{"formula": "bixbyite indium oxide", "case": "defect pair of titanium substituting for indium and an oxygen interstitial, charge 0, spin 1/2, on the In site with 6 O at a mean 2.19 Å, about C1 symmetry, nucleus: In with 6 O at 2.13 to 2.21 Å, 2.15 Å from the atom with the most spin", "xc": "r2SCAN on HSE06 geometries", "remark": "this charge is never the stable one; the isotropic part lacks core polarization", "indium-115 isotropic HFC constant [MHz]": -41.2, "axial hyperfine parameter b for indium-115 (with A∥ = a + 2b) [MHz]": -1.04}